formula & theory & result \\
\hline
gas-phase silyl group transfer between Ti(CH3)Cl3 and SiHCl3 producing Ti(SiCl3)Cl3 and CH4 & ωB97X-D3(BJ) & newly formed Ti–Si bond distance in product 1 2.50 Å; Mayer bond order of the new Ti-Si bond in the first product 0.92; Hirshfeld charge q(Ti) in the first product 0.35 e; r(H–C) for the bond formed in the second product 1.10 Å; H–C Mayer bond order in the second product (new bond) 1.00 \\
gas-phase silylation Ti(N(CH3)2)2Cl2 + Si2H6 → Ti(N(CH3)2)2(SiH3)Cl + SiH3Cl & ωB97X-D3(BJ) & newly formed Ti–Si bond distance in product 1 2.53 Å; Mayer bond order of the new Ti-Si bond in the first product 0.92; Hirshfeld charge q(Ti) in the first product 0.38 e; r(Si–Cl) for the bond formed in the second product 2.05 Å; Si–Cl Mayer bond order in the second product (new bond) 1.13; q_Hirshfeld(Si) in product 2 0.34 e \\